Compound	Case	Functional	Remark	Result
(Si, C)-codoped Al₀.₇₅Sc₀.₂₅N in the layered hexagonal structure (buckling fixed at zero, 8.33% cation and 8.33% anion substitution, respectively)	fully relaxed Al₃₂Sc₁₂Si₄C₄N₄₄ supercell, one special quasi-random structure	r²SCAN	not checked against measurements	lattice constant a 3.382 Å; lattice constant c 4.308 Å
16-formula-unit anatase TiO₂ cell containing 1 In_Ti and 1 Cl_O	lowest-energy config. found, stress = 0, SG Pm, ideal anatase axes a ≤ b	LDA	not checked against measurements	lattice constant a 3.734 Å; lattice constant b 3.821 Å; lattice constant c 9.581 Å; volume per formula unit 34.18 Å³; largest deviation of a cell angle from 90° 0.2 degrees